Computed values

orthorhombic PdLaRbO$_3$ (Imm2, no. 44) was studied in PBEsol, where its energy of formation equals -1.92 eV/atom.
Within PBE, orthorhombic MnAuSr$_2$Ge$_2$ (Pnma, no. 62) is found to have an energy of formation of -0.42 eV/atom.
Within LDA, orthorhombic Cd$_3$CS (Pmmm, no. 47) (remark: doubtful: it includes the strain energy of another functional's geometry) is found to have an energy of formation of 0.53 eV/atom.
orthorhombic NbCu$_3$S$_2$O$_2$ (Cmm2, no. 35) was studied in r2SCAN, where its energy of formation equals -0.93 eV/atom.
Within SevenNet-l3i5 (machine-learned potential), orthorhombic SnAg$_3$Pt$_3$Sb (Pmm2, no. 25) is found to have an energy of formation of -0.16 eV/atom.
orthorhombic ordered Ge$_{0.5}$Sn$_{0.5}$V$_2$C$_2$ (Imm2, no. 44) was studied in MACE-MPA-0 (machine-learned potential), where its energy of formation equals 0.32 eV/atom.
monoclinic ordered Ga$_{0.5}$Al$_{0.5}$N (Cm, no. 8) was studied in LDA (remark: doubtful: it includes the strain energy of another functional's geometry), where its energy of formation equals -1.20 eV/atom.
trigonal ordered Ta$_{0.5}$Nb$_{0.5}$MoC (P3m1, no. 156) was studied in PBEsol, where its energy of formation equals -0.41 eV/atom.